DFT results

CuNa2As (Cmcm)
functional: PBEsol
net magnetic moment: 0.0 μB per atom

CoTiP (Pnma)
functional: r2SCAN
net magnetic moment: 0.0 μB per atom

Ba2GeMoO6 (Fm-3m)
functional: r²SCAN+U
net magnetic moment: 0.0 μB per atom

CrPS3 (C2/m)
functional: r²SCAN+rVV10
net magnetic moment: 0.0 μB per atom

Cs2SiTe3 (C2/m)
functional: r²SCAN+rVV10
net magnetic moment: 0.0 μB per atom

CaTlSiF7 (Cmcm)
functional: r2SCAN
net magnetic moment: 0.0 μB per atom

Gd2NH3 (P-3m1)
functional: r2SCAN
net magnetic moment: 2.3 μB per atom

ordered Rb0.5Na0.5MnAs (P4/nmm)
functional: r2SCAN
net magnetic moment: 0.0 μB per atom

Mg2ScTaO6 (R3)
functional: r2SCAN
net magnetic moment: 0.0 μB per atom

LiVN2 (R-3m)
functional: r²SCAN+rVV10
net magnetic moment: 0.0 μB per atom

Ba3RhH5 (I4/mcm)
functional: r2SCAN
net magnetic moment: 0.0 μB per atom

SnIr2Hf2 (P4/mbm)
functional: PBE
net magnetic moment: 0.0 μB per atom

AlGaTe3 (Cm)
functional: rev-vdW-DF2
net magnetic moment: 0.0 μB per atom

KOH·2H2O (Imma)
functional: r²SCAN+rVV10
net magnetic moment: 0.0 μB per atom

MnLiTe2 (P3m1)
functional: r2SCAN
remark: the magnetic order is undecided
net magnetic moment: 1.0 μB per atom

MnRb3O4 (P2_1/m)
functional: r²SCAN+U
remark: the magnetic order is undecided
net magnetic moment: 0.2 μB per atom

PdTiF6 (P312)
functional: r2SCAN
net magnetic moment: 0.0 μB per atom

PtBa2N2 (I4/mmm)
functional: r2SCAN
net magnetic moment: 0.0 μB per atom

LiSiBO4 (I-4)
functional: r²SCAN+rVV10
net magnetic moment: 0.0 μB per atom

AgSrBaSb (F-43m)
functional: r²SCAN+rVV10
net magnetic moment: 0.0 μB per atom

Hf3Ta3Pt7Sn7 (R3)
functional: PBE
net magnetic moment: 0.0 μB per atom

AgSrNaC4 (I4mm)
functional: r2SCAN
net magnetic moment: 0.0 μB per atom

ZrCo3B2 (P6/mmm)
functional: PBE
net magnetic moment: 0.0 μB per atom

Sm4Sr3O9 (C2/m)
functional: r2SCAN
remark: 4f moments left out
net magnetic moment: 0.0 μB per atom

ZrScLiO4 (Pnma)
functional: r2SCAN
net magnetic moment: 0.0 μB per atom

Mo6K3Te6F (P-6m2)
functional: r²SCAN+rVV10
net magnetic moment: 0.0 μB per atom

Zn2Ba3As4 (C2/m)
functional: PBE
net magnetic moment: 0.0 μB per atom

tetragonal AuCsCl3 perovskite
functional: HSEsol
net magnetic moment: 0.0 μB per atom

PtHfSi (F-43m)
functional: r2SCAN
net magnetic moment: 0.0 μB per atom

Mn2FeAsO8 (Immm)
functional: r²SCAN+U
net magnetic moment: 0.0 μB per atom

GaBaAg2Te4 (I-42m)
functional: r2SCAN
net magnetic moment: 0.0 μB per atom

Yb2RbBr5 (I4/mcm)
functional: r²SCAN+rVV10
net magnetic moment: 0.0 μB per atom